{"compound": "CaZnO₂", "space_group": "Pmmn, No. 59", "system": "(001) biaxial strain, ε = -1.2%", "method": "vdW-DF2", "mean electron effective mass [electron masses]": 0.34}
{"compound": "Sr₂Pb₄O₄BrCl₃", "space_group": "P1, No. 1", "system": "-3% biaxial (001) strain at constant perpendicular cell length", "method": "r2SCAN+rVV10", "mean electron effective mass [electron masses]": 0.57}
{"compound": "BiAsSe₃", "space_group": "P2₁/m, No. 11", "method": "HSE", "mean electron effective mass [electron masses]": 0.17}
{"compound": "TiO2(B)", "space_group": "C2/m", "system": "+2.25% shear strain between [001] and [010]", "method": "GGA-PBEsol", "mean electron effective mass [electron masses]": 2.00, "lab value": "unstrained TiO2 (anatase, I41/amd): electron mass = 1 m_e (single crystal)"}
{"compound": "Cs₂Na₃Br₅", "space_group": "C2/m, No. 12", "system": "at the lattice parameters of Rb₂Na₃Br₅", "method": "SCAN", "mean electron effective mass [electron masses]": 0.36}
{"compound": "C₁₀H₄N₂S₂", "space_group": "P2₁/c, No. 14", "method": "HSE06+D3(BJ)", "mean electron effective mass [electron masses]": 2.27}
{"compound": "CdSiN₂", "space_group": "I-42d, No. 122", "system": "+2.4% biaxial (001) strain at constant perpendicular cell length", "method": "GLLB-SC", "mean electron effective mass [electron masses]": 0.29}
{"compound": "GaAlN₂", "space_group": "Cm, No. 8", "system": "(001) biaxial strain, ε = -0.8%", "method": "LDA", "mean electron effective mass [electron masses]": 0.26}
{"compound": "keatite (SiO2)", "space_group": "P43212", "system": "-1.5% uniaxial strain along [110]", "method": "r²SCAN", "mean electron effective mass [electron masses]": 0.53, "lab value": "SiO2 (amorphous): electron mass = 0.5 m_e (film, tunnelling effective mass, thermally grown thin oxide, Fowler-Nordheim tunnelling)"}
{"compound": "Ag₃AlGa₂S₆", "space_group": "P31c, No. 159", "system": "+1.6% axial strain in the [11-20] direction", "method": "SG4", "remark": "doubtful: the result may have an error that comes from the set-up or the analysis", "mean electron effective mass [electron masses]": 0.37}
{"compound": "higher manganese silicide Mn₄Si₇", "system": "-1.6% axial strain in the [001] direction", "method": "LAK", "mean electron effective mass [electron masses]": 1.80}
{"compound": "MgV₂O₅", "space_group": "Cmcm, No. 63", "method": "r²SCAN", "mean electron effective mass [electron masses]": 2.71}